DFT results

We ran DFT (r2SCAN) on barite-type CaSO4 [Pnma] and found that its density is 3.20 g/cm³. In the lab, CaSO4 (orthorhombic, Cmcm) shows a density of 2.96 g/cm³ (298 K).
When Ag1 As2 Cu1 Na4 [C2/m] is calculated with DFT (r2SCAN), the bulk over shear modulus is 1.67, the longitudinal sound speed is 3.89 km/s, the transverse sound speed is 2.24 km/s, the mean sound speed is 2.49 km/s, the Debye temperature is 266 K and the minimum lattice thermal conductivity is 0.60 W/(m K).
We ran r2SCAN+rVV10 on C$_{12}$H$_{16}$BN$_6$NaS$_3$ [P$\bar{1}$] and found that its mean Bader charge (Na) is 0.88 e, its mean Bader charge (B) is 2.19 e, its mean Bader charge (C) is 0.44 e, its mean Bader charge (N) is -1.41 e, its mean Bader charge (H) is 0.04 e and its mean Bader charge (S) is -0.18 e.
When Ag5 Au6 Zn1 [C2/m] is calculated with DFT (r2SCAN), the nearest neighbours (Au–Zn) is 2.81 Å, the nearest neighbours (Ag–Au) is 2.83 Å and the nearest neighbours (Ag–Ag) is 2.89 Å.
When Ag2 Gd1 Yb1 [Fm$\bar{3}$m] is calculated with DFT (r2SCAN), the mean Bader charge (Gd) is 1.39 e, the mean Bader charge (Yb) is 1.29 e and the mean Bader charge (Ag) is -1.34 e.
When Br8 Cd1 K3 Na3 [R$\bar{3}$m] is calculated with r2SCAN+SOC, the r2SCAN gap with the coupling is 3.95 eV.
When Cd1 Hg1 Mg2 Se4 [I$\bar{4}$2m] is calculated with r2SCAN+rVV10, the gap slope with pressure is 54.8 meV/GPa, the calculated gap slope with log volume is -2.84 eV, the calculated least direct gap slope with log volume is -2.84 eV and the hydrostatic bulk modulus is 51.9 GPa.
When Au1 Mg2 Ni1 [P4/mmm] is calculated with DFT (r2SCAN), the states at the Fermi level is 0.43 per eV per atom.